DFT results

hexagonal Sc3IrRh2Sn3 in #189, (10-10)-oriented surface, 12.8 Å thick layer by r2SCAN -> surface energy 1.5 J/m2
trigonal Mn2GeI6 in #162, 2D form, 1-layer by rVV10 (remark: not the ground state) -> formation energy -0.6 eV/atom
monoclinic TiNbCN in #12, point defect W_Ti (next to 5 C and 1 N), on 1 of 12 sublattice sites by r2SCAN+rVV10 (remark: doubtful: it includes the strain energy of another functional's geometry) -> substitution energy 2.7 eV
cuprite Cu2O, point defect Re_Cu, on 1 of 16 sublattice sites by HSE06 (remark: doubtful) -> substitution energy 3.8 eV
Ca2SnS4 in Pbam by HSE06 -> computed band gap 1.8 eV; vs lab value: Ca2SnS4 (orthorhombic): band gap 2.32 eV
tetragonal CdZn2SSe2 in #119, (100)-oriented surface, 6.0 Å thick layer by r2SCAN -> ionization energy 5.8 eV
monoclinic Cu2HgSnSeS3 in #8 by AM05 -> computed band gap 0.0 eV
rhombohedral TiTaCN in #160, (11-20)-oriented surface, 6.1 Å thick layer by PBEsol -> density of states within about 0.2 eV of the Fermi level 0.428 states/eV per atom
2H-WTe2, point defect W_i^0, tellurium-rich, 24 atoms/cell by optB88-vdW (remark: doubtful: it includes the strain energy of another functional's geometry) -> formation energy 3.8 eV
HfPt4S4Se6 in C2/m, sheet, 1 layer by rVV10 -> ionization energy 5.8 eV
rhombohedral Rh3Co4 in #166, (11-20)-oriented surface, 6.5 Å thick layer by PBEsol -> density of states within about 0.2 eV of the Fermi level 1.421 states/eV per atom, largest spin moment on one atom 1.984 μB
tetragonal CdPbS2 in #123 by rev-vdW-DF2 -> density of states within about 0.4 eV of the Fermi level 0.155 states/eV per atom, energy of mixing from PbS and CdS in the Fm-3m structure 66.75 meV/atom
CrSnO2 in P63/mmc, neutral Sn-on-Cr antisite, 32-atom cell by r2SCAN+rVV10 -> density of states within about 0.4 eV of the Fermi level 0.117 states/eV per atom, spin polarisation near the Fermi level 3.99 %, net spin moment of the cell 20.86 μB, largest spin moment on one atom 2.619 μB
monoclinic Fe4Pt2Pd3 in #12, (100)-oriented surface, 8.0 Å thick layer by r2SCAN+rVV10 -> density of states within about 0.2 eV of the Fermi level 0.760 states/eV per atom, spin polarisation near the Fermi level -68.37 %, largest spin moment on one atom 3.412 μB
monoclinic In2MnZr2S6 in #12, (010)-oriented surface, 16.3 Å thick layer by HSE06 (remark: not the ground state) -> computed band gap 1.2 eV
tetragonal Ir3RhAl4 in #139, point defect Ge_Al, on 1 of 16 sublattice sites by rev-vdW-DF2 (remark: doubtful: it includes the strain energy of another functional's geometry) -> substitution energy 2.6 eV
orthorhombic BaSr2RhO5 in #71, (010)-oriented surface, 11.9 Å thick layer by PBEsol -> work function 3.9 eV
hexagonal Sc3RhPd2Ga3 in #189, (10-10)-oriented surface, 12.6 Å thick layer by BEEF-vdW -> density of states within about 0.2 eV of the Fermi level 0.667 states/eV per atom
tetragonal Sr2Cu4SnGe3 in #115, point defect V_Sr^0, 30-atom supercell by r2SCAN -> mean outward shift of the defect site's first shell of neighbours -0.031 Å, largest shift of a host atom 0.089 Å
CaMgAuIn in C2/m by PBEsol -> elastic Debye temperature 219.8 K
IrRhAl4, (010) film, about 7 Å thick (on the ordered crystal's own axes), with Ni for the outermost Al by HSE06 -> computed band gap 0.0 eV
monoclinic Hf2Mo3Si4 in #14 by vdW-DF3-opt2 -> density of states within about 0.4 eV of the Fermi level 0.560 states/eV per atom
rhombohedral BaSrSe2O8 in #148 by rMGGAC -> computed widest gap near the Fermi level 5.215 eV, computed gap between filled and empty levels 5.215 eV
chalcopyrite AgInSe2 in #122 by HSE06 -> computed widest gap near the Fermi level 0.934 eV, computed gap between filled and empty levels 0.934 eV; vs lab value: band gap 1.2 eV